First-principles data

| Compound | Symmetry | System | Theory | Remark | Result | observed |
|---|---|---|---|---|---|---|
| ZrSeTe | P3m1, #156 | freestanding sheet, 2 ML | PBE+D3(BJ) | doubtful | work function 4.99 eV | - |
| cubic Laves phase CaAl₂ | - | - | PBEsol+D3(BJ) | - | density of states within about 0.4 eV of the Fermi level 0.520 states/eV per atom | - |
| YTaO₄ | Cmmm, #65 | - | PBE | - | lattice constant a 6.954 Å; lattice constant b 7.192 Å; lattice constant c 3.238 Å; density 6.847 g/cm³; mean distance to the nearest neighbour 2.039 Å; mean distance from Ta to its 6 nearest neighbours 2.030 Å | YTaO4 (phase not stated): density = 7.5 g/cm³ (Nb-activated phosphor) |
| AuCuSb (010) surface | Pmm2, #25 | 6.3-Å-thick slab | r2SCAN+SOC | - | work function 4.75 eV | - |